amorphous InGaZnO4 (cooled at 3 K/ps), O atom (neighbours Ga at 1.87 Å (which has 4 O), Ga at 1.91 Å (5 O), Zn at 2.15 Å (4 O), Zn at 2.24 Å (3 O); 3.17 Å from the defect) at an O vacancy (charge 0; the missing O was bonded to 1 Ga and 3 Zn; nearest metals Ga at 1.6 Å, Zn at 1.8 Å, Zn at 1.8 Å, Zn at 3.1 Å and Ga at 3.4 Å), 1 eV broadening, energy scale calibrated to ZnO's measured peak by LAK with a full core hole on r²SCAN geometries (remark: such values missed their lab check; a learned potential made the glass) → rising-edge energy at 0.25 Mb in the O K-edge absorption spectrum 532.97 eV, O K-edge XAS centroid (528–548 eV) 538.32 eV, energy of the 1st of 3 peaks in the oxygen K-edge X-ray absorption spectrum 535.1 eV, O K-edge photoabsorption peak location (no. 2 of 3) 537.7 eV, oxygen K-edge NEXAFS peak position (3rd peak out of 3) 544.1 eV